Calculated properties

interfacial Zr in the Rh(111)/N-TiN(111) coincidence interface (N-terminated TiN), one impurity atom per 1.00 nm², near-coincidence match of 16:13 surface cells, in-plane rotation 13.9°, misfit accommodated by straining TiN -0.4% and -0.4% | GGA-PBEsol (remark: the same calculation in r2SCAN missed its lab check; an idealized interface, with no sites tried inside the TiN) | solute-induced change in the work of separation per solute atom in the Rice-Wang model, solute on the Rh side after fracture (negative = embrittling) 1.49 eV
interstitial F at the coincidence interface of Al-terminated θ-CuAl2(001) with N-terminated WC-type TaN(0001), one solute atom per 1.08 nm², matched at 3:15 surface cells, rotated by 15°, TaN strained by 0.1% and -3.7% | r²SCAN (remark: this method missed its lab check; an idealized interface, with no sites tried inside the TaN; it's nearly two separate defects in one place; the fracture surfaces are metastable; the host has moments that may be an artifact; the conductor would break within itself first) | effect of solute on work of separation, per solute atom, Rice-Wang (positive = cohesion-enhancing, negative = embrittling), TaN-side fracture surface carrying the solute -1.42 eV | change in interfacial work of separation ΔW$_{sep}$ per area, solute on the TaN side after fracture -0.21 J m-2
interfacial Mo at coincident Ru(0001)/w-AlN(000$\bar{1}$) (N-terminated), one impurity atom per 0.76 nm², near-coincidence match of 4:3 surface cells, in-plane rotation 30°, misfit accommodated by straining AlN 0.5% and 0.5% | r²SCAN (remark: this method missed its lab check; an idealized interface, with no sites tried inside the AlN; includes a transfer of charge that parted faces wouldn't have) | effect of solute on work of separation, per solute atom, Rice-Wang (positive = cohesion-enhancing, negative = embrittling), AlN-side fracture surface carrying the solute -0.70 eV | change in interfacial work of separation ΔW$_{sep}$ per area, solute on the AlN side after fracture -0.15 J m-2
Au at the coincidence interface of Mo(110) with N-terminated TiN(111), one solute atom per 0.98 nm², matched at 14:13 surface cells, rotated by 0.8°, TiN strained by 0.2% and -2.7% | RPBE (remark: the same calculation in r2SCAN missed its lab check; an idealized interface, with no sites tried inside the TiN; the fracture surfaces are metastable) | solute-induced change in the work of separation per solute atom in the Rice-Wang model, solute on the Mo side after fracture (negative = embrittling) -1.64 eV
substitutional Ag on the Al site at the Σ5 (310)[001] symmetric tilt grain boundary in L1₂-ordered Al$_{3}$Sc, A = 1.06 nm² per solute | r²SCAN (remark: not checked against measurements) | effect of solute on work of separation, per solute atom, Rice-Wang (positive = cohesion-enhancing, negative = embrittling), without solute rearrangement to other surface sites 0.48 eV | ΔW$_{sep}$ per unit area, no solute redistribution after cleavage 0.07 J m-2 | ΔE$_{seg}$,surf vs substitutional site in bulk Al$_{3}$Sc, as-cleaved solute position, negative if bound -0.07 eV
Ti occupying Si sites at the coincidence-lattice interface of tetragonal MoSi$_{2}$(110) against Ta-terminated TaN(0001) (WC structure), one impurity atom per 0.71 nm², near-coincidence match of 4:9 surface cells, in-plane rotation 0.1°, misfit accommodated by straining TaN 2.8% and 2.5% | RPBE (remark: the same calculation in r2SCAN missed its lab check; an idealized interface, with no sites tried inside the TaN; the conductor would break within itself first) | effect of solute on work of separation, per solute atom, Rice-Wang (positive = cohesion-enhancing, negative = embrittling), MoSi$_{2}$-side fracture surface carrying the solute -0.42 eV
Cu segregant at the N-terminated Mo(110)/WC-type TaN(0001) coincidence interface, one impurity atom per 1.05 nm², near-coincidence match of 15:14 surface cells, in-plane rotation 0.4°, misfit accommodated by straining TaN 1.4% and -0.7% | r²SCAN (remark: this method missed its lab check; an idealized interface, with no sites tried inside the TaN; the fracture surfaces are metastable) | solute-induced change in the work of separation per solute atom in the Rice-Wang model, solute on the Mo side after fracture (negative = embrittling) -1.04 eV | change in the Griffith work of interfacial separation due to the solute (solute on the Mo fracture surface) -0.16 J m-2
F at the bcc W Σ19 (116)[1$\bar{1}$0] symmetric tilt boundary, A = 0.62 nm² per solute | GGA-PBEsol (remark: only its sign in r2SCAN was checked against measurements) | Rice-Wang change in work of separation per solute atom, solute at its most stable site on either fracture surface (negative if embrittling) -3.29 eV
silicon at the coincidence-lattice interface between the (0001) face of Ru and the (001) face of TiN, one impurity atom per 1.01 nm², near-coincidence match of 16:11 surface cells, in-plane rotation 4.3°, misfit accommodated by straining TiN 3.1% and -0.2% | r²SCAN (remark: this method missed its lab check; an idealized interface, with no sites tried inside the TiN) | solute-induced change in the work of separation per solute atom in the Rice-Wang model, solute on the Ru side after fracture (negative = embrittling) -0.02 eV | change in the Griffith work of interfacial separation due to the solute (solute on the Ru fracture surface) 0.00 J m-2
Mn substituting for Al at the Σ5 (210)[001] symmetric tilt grain boundary in CsCl-type NiAl, one solute atom per 0.73 nm² | GGA-PBEsol (remark: not checked against measurements) | Rice-Wang change in work of separation per solute atom, solute at its most stable site on either fracture surface (negative if embrittling) 0.29 eV
Mn at the coincidence interface of Rh(111) with bcc Ta(110), one solute atom per 0.75 nm², matched at 6:5 surface cells, rotated by 19.5°, Ta strained by -0.4% and -2.4% | RPBE (remark: the same calculation in r2SCAN missed its lab check; an idealized interface, with no sites tried inside the Ta; the conductor would break within itself first) | solute-induced change in the work of separation per solute atom in the Rice-Wang model, solute on the Rh side after fracture (negative = embrittling) -0.03 eV
Ti incorporated on an interfacial Ni lattice site in a commensurate NiAl(110)/Ru(0001) heterostructure, 0.93 nm² of interface per solute atom, supercell with 8:15 surface cells, rotation angle 30°, in-plane strains in Ru of -0.2% and -2.2% | RPBE (remark: the same calculation in r2SCAN missed its lab check; an idealized interface, with no sites tried inside the Ru; the conductor would break within itself first) | effect of solute on work of separation, per solute atom, Rice-Wang (positive = cohesion-enhancing, negative = embrittling), NiAl-side fracture surface carrying the solute 0.96 eV
Mn substituting for Sc at the coincidence interface of Al$_{3}$Sc(111) with Si-terminated 3C-SiC(111), one impurity atom per 1.16 nm², near-coincidence match of 4:13 surface cells, in-plane rotation 13.9°, misfit accommodated by straining SiC 4.1% and 4.1% | r²SCAN (remark: this method missed its lab check; an idealized interface, with no sites tried inside the SiC; the conductor would break within itself first) | effect of solute on work of separation, per solute atom, Rice-Wang (positive = cohesion-enhancing, negative = embrittling), Al$_{3}$Sc-side fracture surface carrying the solute 0.77 eV | change in interfacial work of separation ΔW$_{sep}$ per area, solute on the Al$_{3}$Sc side after fracture 0.11 J m-2
Ni at the coincidence-site-lattice (CSL) interface of Cu(111) and trigonal Ta$_{2}$N(0001) with Ta termination, one impurity atom per 0.72 nm², near-coincidence match of 13:9 surface cells, in-plane rotation 13.9°, misfit accommodated by straining Ta$_{2}$N -1.2% and -1.2% | GGA-PBEsol (remark: the same calculation in r2SCAN missed its lab check; an idealized interface, with no sites tried inside the Ta2N; the conductor would break within itself first) | solute-induced change in the work of separation per solute atom in the Rice-Wang model, solute on the Cu side after fracture (negative = embrittling) 0.25 eV
Ti substituting for Ni at the (110) twin boundary in MnP-type NiSi, one solute atom per 0.68 nm² | RPBE (remark: not checked against measurements; the fracture surfaces are metastable) | effect of solute on work of separation, per solute atom, Rice-Wang (positive = cohesion-enhancing, negative = embrittling), without solute rearrangement to other surface sites 0.12 eV
interstitial H at the metastable form of the coincidence interface of IrAl(110) with O-terminated α-quartz SiO2(0001), one impurity atom per 1.27 nm², near-coincidence match of 10:6 surface cells, in-plane rotation 0°, misfit accommodated by straining SiO$_{2}$ 1.4% and -0.6% | RPBE (remark: the same calculation in r2SCAN missed its lab check; an idealized interface, with no sites tried inside the SiO2; the partner has distorted; the clean interface may be only metastable; the fracture surfaces are metastable; the conductor would break within itself first; the bare oxygen-rich face may have a lower form) | effect of solute on work of separation, per solute atom, Rice-Wang (positive = cohesion-enhancing, negative = embrittling), IrAl-side fracture surface carrying the solute -0.14 eV
Zn solute at the coincidence interface between Ru(0001) and Ti(0001), 1.01 nm² of interface per solute atom, supercell with 16:13 surface cells, rotation angle 13.9°, in-plane strains in Ti of 2.2% and 2.2% | RPBE (remark: the same calculation in r2SCAN missed its lab check; an idealized interface, with no sites tried inside the Ti; the conductor would break within itself first) | solute-induced change in the work of separation per solute atom in the Rice-Wang model, solute on the Ru side after fracture (negative = embrittling) -0.74 eV
As on Si at the coincident-site interface of tetragonal MoSi$_{2}$ (110) and bcc Ta (110), 1.06 nm² of interface per solute atom, supercell with 3:7 surface cells, rotation angle 24.7°, in-plane strains in Ta of 1.4% and -3.1% | RPBE (remark: the same calculation in r2SCAN missed its lab check; an idealized interface, with no sites tried inside the Ta; the conductor would break within itself first) | effect of solute on work of separation, per solute atom, Rice-Wang (positive = cohesion-enhancing, negative = embrittling), MoSi$_{2}$-side fracture surface carrying the solute -0.55 eV
Zr at the coincidence-site interface formed by Ru(0001) and WC-structure TaN(0001) with Ta termination, one impurity atom per 1.01 nm², near-coincidence match of 16:13 surface cells, in-plane rotation 13.9°, misfit accommodated by straining TaN 2.2% and 2.2% | r²SCAN (remark: this method missed its lab check; an idealized interface, with no sites tried inside the TaN; the host has moments that may be an artifact; the conductor would break within itself first) | solute-induced change in the work of separation per solute atom in the Rice-Wang model, solute on the Ru side after fracture (negative = embrittling) -1.24 eV | change in the Griffith work of interfacial separation due to the solute (solute on the Ru fracture surface) -0.20 J m-2
Ru(0001)/bcc Ta(110) CSL heterointerface containing Sn, 0.76 nm² of interface per solute atom, supercell with 6:5 surface cells, rotation angle 19.5°, in-plane strains in Ta of 0.2% and -1.8% | r²SCAN (remark: this method missed its lab check; an idealized interface, with no sites tried inside the Ta; the conductor would break within itself first) | solute-induced change in the work of separation per solute atom in the Rice-Wang model, solute on the Ru side after fracture (negative = embrittling) -2.08 eV | change in the Griffith work of interfacial separation due to the solute (solute on the Ru fracture surface) -0.44 J m-2
tungsten at the Σ5 (001) twist grain boundary in face-centered cubic iridium, A = 0.74 nm² per solute | RPBE (remark: only its sign in r2SCAN was checked against measurements) | Rice-Wang change in work of separation per solute atom, solute at its most stable site on either fracture surface (negative if embrittling) -0.14 eV
interstitial B at the coincidence interface of tetragonal MoSi2(110) with TiN(001), one impurity atom per 1.06 nm², near-coincidence match of 6:12 surface cells, in-plane rotation 1.7°, misfit accommodated by straining TiN 2.7% and -3.8% | RPBE (remark: the same calculation in r2SCAN missed its lab check; an idealized interface, with no sites tried inside the TiN) | effect of solute on work of separation, per solute atom, Rice-Wang (positive = cohesion-enhancing, negative = embrittling), MoSi$_{2}$-side fracture surface carrying the solute 0.93 eV
zirconium at the coincidence-lattice interface of rhodium (111) with the oxygen-terminated (0001) face of α-quartz SiO$_{2}$, one impurity atom per 0.81 nm², near-coincidence match of 13:4 surface cells, in-plane rotation 13.9°, misfit accommodated by straining SiO$_{2}$ -1.5% and -1.5% | GGA-PBEsol (remark: the same calculation in r2SCAN missed its lab check; an idealized interface, with no sites tried inside the SiO2; the fracture surfaces are metastable; the bare oxygen-rich face may have a lower form) | solute-induced change in the work of separation per solute atom in the Rice-Wang model, solute on the Rh side after fracture (negative = embrittling) 2.71 eV
zirconium at the coincidence interface of iridium (111) with silicon-terminated 3C-SiC(111), one impurity atom per 0.77 nm², near-coincidence match of 4:3 surface cells, in-plane rotation 30°, misfit accommodated by straining SiC 1.9% and 1.9% | RPBE (remark: the same calculation in r2SCAN missed its lab check; an idealized interface, with no sites tried inside the SiC; the conductor would break within itself first; includes a transfer of charge that parted faces wouldn't have) | effect of solute on work of separation, per solute atom, Rice-Wang (positive = cohesion-enhancing, negative = embrittling), SiC-side fracture surface carrying the solute 2.62 eV
Ta solute at the Rh(111)∥BLG coincidence-lattice interface, 1 solute per 0.81 nm², 13:16 surface-cell coincidence, twist 13.9°, graphene strain -1.6% and -1.6% | rev-vdW-DF2 (remark: the same calculation in r2SCAN missed its lab check; an idealized interface, with no sites tried inside the graphene) | Rice-Wang strengthening energy per solute atom (negative if embrittling) with the solute on the graphene fracture surface 9.23 eV
C at the coincidence interface of Cu(111) with C-terminated 3C-SiC(-1-1-1), one solute atom per 0.72 nm², matched at 13:9 surface cells, rotated by 13.9°, SiC strained by -1.4% and -1.4% | RPBE (remark: the same calculation in r2SCAN missed its lab check; an idealized interface, with no sites tried inside the SiC) | solute-induced change in the work of separation per solute atom in the Rice-Wang model, solute on the Cu side after fracture (negative = embrittling) 0.41 eV
Cu(111)/bcc Ta(110) CSL heterointerface containing Mo, 0.78 nm² of interface per solute atom, supercell with 14:10 surface cells, rotation angle 10.2°, in-plane strains in Ta of 3.1% and -2.7% | GGA-PBEsol (remark: the same calculation in r2SCAN missed its lab check; an idealized interface, with no sites tried inside the Ta; the conductor would break within itself first) | solute-induced change in the work of separation per solute atom in the Rice-Wang model, solute on the Ta side after fracture (negative = embrittling) 0.80 eV
Mg substituting for Si at the (211) twin boundary in C11b WSi$_{2}$, A = 0.85 nm² per solute | RPBE (remark: not checked against measurements) | effect of solute on work of separation, per solute atom, Rice-Wang (positive = cohesion-enhancing, negative = embrittling), without solute rearrangement to other surface sites 0.68 eV
hcp Ru (11$\bar{2}$3)[1$\bar{1}$00] symmetric tilt grain boundary containing Cl, A = 0.83 nm² per solute | r²SCAN (remark: only its sign was checked against measurements; the host has moments that may be an artifact) | Rice-Wang change in work of separation per solute atom, solute at its most stable site on either fracture surface (negative if embrittling) -4.47 eV | ΔW$_{sep}$ (solute at its lowest-energy fracture-surface site) -0.87 J m-2
Ti on a Ni site at the Σ5 (210)[001] symmetric tilt grain boundary of CaF2-type NiSi$_{2}$, A = 1.30 nm² per solute | GGA-PBEsol (remark: not checked against measurements; the cut leaves faces that lie above the crystal's plain ones) | Rice-Wang change in work of separation per solute atom, solute at its most stable site on either fracture surface (negative if embrittling) -0.14 eV
Hf at a Σ = 7 (321)[$\bar{1}$11] symmetric tilt boundary in BCC Mo, A = 0.93 nm² per solute | r²SCAN (remark: only its sign was checked against measurements) | Rice-Wang change in work of separation per solute atom, solute at its most stable site on either fracture surface (negative if embrittling) 0.13 eV | ΔW$_{sep}$ (solute at its lowest-energy fracture-surface site) 0.02 J m-2
Si-decorated coherent Ir(111)/Ru(0001) interface, 0.77 nm² of interface per solute atom, supercell with 1:1 surface cells, rotation angle 0°, in-plane strains in Ru of 0.5% and 0.5% | r²SCAN (remark: this method missed its lab check; an idealized interface, with no sites tried inside the Ru; the conductor would break within itself first) | solute-induced change in the work of separation per solute atom in the Rice-Wang model, solute on the Ru side after fracture (negative = embrittling) -0.67 eV | change in the Griffith work of interfacial separation due to the solute (solute on the Ru fracture surface) -0.14 J m-2